| crystal | space group | case | method | remark | result |
|---|---|---|---|---|---|
| aluminum nitride (AlN) | - | nitrogen-site oxygen complexed with a nitrogen vacancy (O_N–V_N), charge state 0 | r²SCAN | - | QTAIM charge of a single N atom 3.5 Å away from the defect centre -2.39 e; QTAIM charge of a single N atom 3.7 Å away from the defect centre -2.40 e; QTAIM charge of a single N atom 3.8 Å away from the defect centre -2.39 e; q_Bader(N) averaged over 2 atoms 4.0 Å from the defect center -2.40 e; q_Bader(N) averaged over 2 atoms 4.3 Å from the defect center -2.40 e; q_Bader(N) averaged over 2 atoms 4.7 Å from the defect center -2.42 e |
| bare Ru(0001) | - | N atom (in N2; bonded to N, and to Ru of the surface) of reacted N2O (split into N2 (on Ru) and O (on Ru)), coverage 0.99 per nm² | r²SCAN on r²SCAN+rVV10 geometries | other products may be lower | ground-state Bader charge of N -0.56 e; q_Bader(N) with the core hole (hole charge included) -0.81 e; number of electrons gained by the adsorbate on core-hole formation from Bader analysis, which overestimates the charge transfer 0.92 |
| alpha-aluminum oxide | No. 167 | oxygen-site fluorine complexed with oxygen-site nitrogen (F_O–N_O), charge 0, atom: N with 4 Al at 1.83 to 1.88 Å, part of the defect | r²SCAN | - | ground-state Bader charge of N -2.31 e |
| clean CoSi2(111) surface with Si–Co–Si trilayer termination | - | N atom (bonded to 2 C and Sn) of intact adsorbed Sn(NMe2)4, areal coverage of 0.91 per square nanometer | r²SCAN on r²SCAN+rVV10 geometries | partly dissociated, with a bond stretched by over 18%; at best metastable, as a reacted form is lower; the hole is probably overscreened in this small cell; a charge-transfer final state, so the main line may lie higher | q_Bader(N) with the core hole (hole charge included) -1.17 e; number of electrons gained by the adsorbate on core-hole formation from Bader analysis, which overestimates the charge transfer 0.65 |
| pristine RuAl (110) facet | - | N atom (bonded to H, C and N) of intact adsorbed benzotriazole, areal coverage of 1.00 per square nanometer | r²SCAN on r²SCAN+rVV10 geometries | - | ground-state Bader charge of N -0.92 e; q_Bader(N) with the core hole (hole charge included) -1.02 e; number of electrons gained by the adsorbate on core-hole formation from Bader analysis, which overestimates the charge transfer 0.82 |
| OH-terminated amorphous SiO2 (4.1 OH nm⁻²) | - | N atom (in C8H18MoN2; bonded to C and Mo; one of 2 alike) of the adsorbed product of the step O-H* + O-Mo(NtBu)2(NMe2)* → (O)2Mo(NtBu)2* + HNMe2 (earlier: Mo(NtBu)2(NMe2)2 binds at O-H and loses NMe2 as HNMe2), areal coverage of 0.69 per square nanometer | r²SCAN on r²SCAN+rVV10 geometries | one small patch, and a learned potential made the glass; the surface is metastable, as it has a lower form; the product may have lower forms | ground-state Bader charge of N -1.05 e; q_Bader(N) with the core hole (hole charge included) -1.00 e; number of electrons gained by the adsorbate on core-hole formation from Bader analysis, which overestimates the charge transfer 0.25; highest minus lowest initial-state N 1s core-level shift (CLS) among like atoms 0.19 eV |
| distorted cubic TaN(100) without adsorbates | - | N atom (bonded to 2 H, and to 2 Ta of the surface) of intact adsorbed NH2, areal coverage of 0.65 per square nanometer | r²SCAN on r²SCAN+rVV10 geometries | the thin slab distorts; the surface is metastable, as it has a lower form | ground-state Bader charge of N -1.35 e; q_Bader(N) with the core hole (hole charge included) -1.32 e; number of electrons gained by the adsorbate on core-hole formation from Bader analysis, which overestimates the charge transfer 0.48 |
| anatase titania | No. 141 | oxygen-site nitrogen complexed with hydrogen in an interstitial position (N_O–H_i), charge 0, atom: N with 1 H at 1.03 Å, 3 Ti at 2.00 to 2.05 Å and 2 O at 2.53 Å, part of the defect | r²SCAN | - | ground-state Bader charge of N -1.44 e |
| c-boron nitride | - | nitrogen on the boron site (N_B), charge 0, atom: N with 3 N at 1.44 Å, part of the defect | r²SCAN | - | ground-state Bader charge of N -0.13 e; Bader charge difference Δq of N (defective minus pristine crystal) 2.06 e |
| GaN(10-10), with one NH2 on each top Ga and one H on each top N | - | surface N atom (bonded to H and Ga, and to Si of the adsorbate; accepting an H bond from N, donating an H bond to N; 0.1 Å above the adsorbate-free surface's top heavy atom) beside the adsorbed product of the step N-H* + SiMe3(NMe2) → N-SiMe3* + HNMe2, coverage 1.01 per nm² | r²SCAN on r²SCAN+rVV10 geometries | the product may have lower forms | ground-state Bader charge of N -1.76 e; q_Bader(N) with the core hole (hole charge included) -1.45 e |
| Si(100)-(2×1), with one H on each dimer atom | - | N atom (in C6H18N3Ti; bonded to 2 C and Ti; one of 3 alike) of the adsorbed product of the step Si-H* + Ti(NMe2)4 → Si-Ti(NMe2)3* + HNMe2, coverage 0.85 per nm² | r²SCAN on r²SCAN+rVV10 geometries | the product may have lower forms | ground-state Bader charge of N -1.26 e; q_Bader(N) with the core hole (hole charge included) -1.18 e; number of electrons gained by the adsorbate on core-hole formation from Bader analysis, which overestimates the charge transfer 0.24 |
| clean Mo(110) | - | N atom (in C8H24N4Ta; bonded to 2 C and Ta, and to Mo of the surface; one of 3 alike) of the adsorbed product of the step Ta(NMe2)5 → Ta(NMe2)4* + NMe2*, areal coverage of 0.89 per square nanometer | r²SCAN on r²SCAN+rVV10 geometries | the product may have lower forms | ground-state Bader charge of N -1.27 e; q_Bader(N) with the core hole (hole charge included) -1.21 e; number of electrons gained by the adsorbate on core-hole formation from Bader analysis, which overestimates the charge transfer 0.73; highest minus lowest initial-state N 1s core-level shift (CLS) among like atoms 0.08 eV |
| 4H-SiC | P63mc | N on C's site next to P on Si's site, 4H polytype, charge 0, on the C site with 4 Si at 1.88 to 1.90 Å and the Si site with 4 C at 1.88 to 1.89 Å, atom: N with 3 Si at 1.78 Å, part of the defect | r²SCAN | - | ground-state Bader charge of N -2.27 e |
| baddeleyite-type hafnia | - | nitrogen in an interstitial position complexed with nitrogen in an interstitial position (N_i–N_i), charge -2, on the O site with 3 Hf at 2.04 to 2.14 Å, atom: N with 1 N at 1.24 Å and 4 Hf at 2.30 to 2.43 Å, part of the defect | r²SCAN | - | ground-state Bader charge of N -0.69 e |
| monoclinic zirconium dioxide | No. 14 | oxygen-site nitrogen complexed with hydrogen in an interstitial position (N_O–H_i), charge +2, on the O site with 3 Zr at 2.05 to 2.16 Å, atom: N with 1 H at 1.02 Å, 1 O at 1.48 Å and 2 Zr at 2.18 to 2.30 Å, part of the defect | r²SCAN | - | ground-state Bader charge of N -0.84 e |
| bare (0001) β-Si3N4 | - | surface N atom (bonded to N and 2 Si; 0.9 Å below the adsorbate-free surface's top heavy atom) beside adsorbed atomic O, areal coverage of 0.67 per square nanometer | r²SCAN on r²SCAN+rVV10 geometries | the surface is metastable, as it has a lower form; a bond of the surface opens | ground-state Bader charge of N -1.55 e; q_Bader(N) with the core hole (hole charge included) -1.27 e |
| pristine TiN (100) facet | - | N atom (in C6H18N3Sn; bonded to 2 C and Sn) of reacted Sn(NMe2)4 (split into C6H18N3Sn (on Ti) and C2H6N (on Ti)), areal coverage of 0.86 per square nanometer | r²SCAN on r²SCAN+rVV10 geometries | other products may be lower; the hole is probably overscreened in this small cell; a charge-transfer final state, so the main line may lie higher | q_Bader(N) with the core hole (hole charge included) -1.19 e; number of electrons gained by the adsorbate on core-hole formation from Bader analysis, which overestimates the charge transfer 0.57 |
| IGZO (InGaZnO4) | No. 10 | oxygen-site nitrogen complexed with gallium-site silicon (N_O–Si_Ga), Ga and Zn ordered in rows, charge +2, on the O site with 2 Ga at 1.90 Å and 2 Zn at 1.99 to 2.34 Å, atom: N with 1 O at 1.59 Å, 1 Si at 1.74 Å, 1 Ga at 2.01 Å and 1 Zn at 2.06 Å, part of the defect | r²SCAN | - | ground-state Bader charge of N -1.15 e |
| Si2N2O | Cmc21 | O on N's site next to a vacancy of Si, charge -1 | r²SCAN | - | QTAIM charge of a single N atom 4.0 Å away from the defect centre -2.32 e; QTAIM charge of a single Si atom 4.4 Å away from the defect centre 3.12 e; q_Bader(O) averaged over 2 atoms 4.5 Å from the defect center -1.64 e; QTAIM charge of a single N atom 4.6 Å away from the defect centre -2.31 e; QTAIM charge of a single Si atom 4.7 Å away from the defect centre 3.10 e; QTAIM charge of a single N atom 5.0 Å away from the defect centre -2.31 e |
| H-terminated Si0.5Ge0.5(100)-(2×1) (one H per dimer atom) | - | N atom (in C6H18N3Sn; bonded to 2 C and Sn; one of 3 alike) of reacted Sn(NMe2)4 (split into C6H18N3Sn (on Ge) and C2H6N (on Si)), areal coverage of 0.82 per square nanometer | r²SCAN on r²SCAN+rVV10 geometries | one random arrangement of the alloy; other products may be lower | ground-state Bader charge of N -1.23 e; q_Bader(N) with the core hole (hole charge included) -1.17 e; number of electrons gained by the adsorbate on core-hole formation from Bader analysis, which overestimates the charge transfer 0.33; highest minus lowest initial-state N 1s core-level shift (CLS) among like atoms 0.35 eV |
| added nitrogen atom in amorphous Ta4N5 | - | in one cell, at the most stable site, with nearby atoms Ta 1.98, Ta 2.04, Ta 2.26, Ta 2.27, Ta 2.33 Å away | r²SCAN | a learned potential made the glass | partial charge on nitrogen from Bader analysis -1.64 e; approximate V̄_N per atom 3.9 Å³; displacement of the most displaced host atom (Ta) 0.34 Å |
| clean Rh(111) | - | N atom (in C6H18N3Sn; bonded to 2 C and Sn) of reacted Sn(NMe2)4 (split into C6H18N3Sn (on Rh) and C2H6N (on Rh)), areal coverage of 1.01 per square nanometer | r²SCAN on r²SCAN+rVV10 geometries | other products may be lower | ground-state Bader charge of N -1.27 e |
| zinc telluride (ZnTe) | No. 216 | nitrogen replacing tellurium at the intrinsic stacking fault on the (111) plane, charge state -1 | r²SCAN | - | Q_Bader(N), site nearest the fault plane -1.46 e; shortest interatomic distance from N at the site adjacent to the fault plane (closest site) 1.984 Å; QTAIM charge of N at a site remote from the fault -1.45 e; shortest interatomic distance to N at a site far from the fault 1.983 Å |
| clean Ir(111) | - | N atom (bonded to 2 C and Ti) of intact adsorbed Ti(NMe2)4, areal coverage of 0.98 per square nanometer | r²SCAN on r²SCAN+rVV10 geometries | the hole is probably overscreened in this small cell; a charge-transfer final state, so the main line may lie higher | q_Bader(N) with the core hole (hole charge included) -1.17 e; number of electrons gained by the adsorbate on core-hole formation from Bader analysis, which overestimates the charge transfer 0.75 |
| monoclinic gallium(III) oxide | - | oxygen-site carbon complexed with oxygen-site nitrogen (C_O–N_O), charge +3, on the O site with 3 Ga at 1.84 to 1.94 Å, atom: N with 1 C at 1.29 Å and 2 Ga at 1.97 to 2.06 Å, part of the defect | r²SCAN | - | ground-state Bader charge of N -1.53 e |
| added nitrogen atom in amorphous TiSi | - | in one cell, at the most stable site, with nearby atoms Si 1.80, Ti 2.06, Ti 2.07, Ti 2.19, Ti 2.19, Ti 2.35 Å away | r²SCAN | a learned potential made the glass | partial charge on nitrogen from Bader analysis -2.04 e; approximate V̄_N per atom 2.2 Å³; displacement of the most displaced host atom (Si) 0.75 Å |
| clean NiSi(010) (Pnma setting, b the shortest axis) | - | N atom (bonded to N and O, and to Si of the surface) of intact adsorbed N2O, areal coverage of 0.89 per square nanometer | r²SCAN on r²SCAN+rVV10 geometries | the thin slab distorts; the surface is metastable, as it has a lower form; at best metastable, as a reacted form is lower; a bond of the surface opens | ground-state Bader charge of N -0.39 e; q_Bader(N) with the core hole (hole charge included) -0.57 e; number of electrons gained by the adsorbate on core-hole formation from Bader analysis, which overestimates the charge transfer 0.85 |